Computed values

r2SCAN+rVV10 gives ordered In0.8Ga0.2As in No. 160 a volume of 27.0 Å³/atom.